First-principles data

formula, symmetry, system, functional, remark, result, experiment
LuScO3, P21/m, -, RS-DDH, -, computed Eg^dir 6.350 eV, -
HfSn₂GeO₈, "C2/m, monoclinic", -, HSE06 hybrid DFT, -, computed Eg^dir 3.810 eV, -
rutile SnO₂, "P4₂/mnm, tetragonal", shear strain of +1.5% between the [001] and [110] directions, HSE06 hybrid DFT, -, computed Eg^dir 2.794 eV, SnO2 (P42/mnm): band gap 3.6 eV (n-type)
Hf2PtSe6, R-3, -, DFT-LDA, -, computed Eg^dir 0.877 eV, -
SiAsS, "P-1, triclinic", +2.4% uniaxial deformation along [100], HSE06+D3, -, computed Eg^dir 2.636 eV; strain energy 0.858 meV per atom; applied uniaxial stress (σ > 0 for tension) 0.570 GPa, -
monoclinic AgCNS, -, shear strain of +4.5% between the [010] and [100] directions, GAM, -, computed Eg^dir 2.991 eV, -
AgPbTeF, "P4/nmm, tetragonal", pressurized to 3 GPa, rev-vdW-DF2, -, computed Eg^dir 1.597 eV, -
ScAlN2, P3m1, +2% biaxial strain in the (11-20) plane, HSE06 hybrid DFT, -, computed Eg^dir 4.362 eV, -
half-Heusler NbRuSb, -, -, HSE06 hybrid DFT, -, computed Eg^dir 2.342 eV, -
BaTiS₃, "R-3c, rhombohedral", keeping the BaHfS₃ lattice, DFT-LDA, doubtful: the gap is so narrow that the bands may be crossed or inverted, computed Eg^dir 0.108 eV, "unstrained BaTiS3 (hexagonal, P63cm): band gap 0.3 eV (approximate value)"
Sc₂PbSnO₆, "R3, rhombohedral", (0001)-plane biaxial strain: +1%, HSE06 hybrid DFT, -, computed Eg^dir 3.523 eV; strain energy 2.569 meV per atom; half-trace of the in-plane stress tensor (compression negative) 3.136 GPa, -
Zn₃S₂Te, "P6₃mc, hexagonal", -, r2SCAN meta-GGA, -, computed Eg^dir 0.753 eV, -
Cd₅ZnS₂Te₄, "P3m1, trigonal", -, r2SCAN meta-GGA, -, computed Eg^dir 0.623 eV, -
NaK2Br3, I4/mmm, on the lattice of NaK2Cl3, HSE06 hybrid DFT, -, computed Eg^dir 5.826 eV, -
BaLu₂O₄, "Fd-3m, cubic", -, r2SCAN meta-GGA, -, computed Eg^dir 3.706 eV, -
Ga2O3, Pbcn, -2% uniaxial strain along [001], evGW0@PBEsol, -, computed Eg^dir 4.685 eV, "unstrained Ga2O3 (β, monoclinic, C2/m): smallest direct gap 4.76 eV"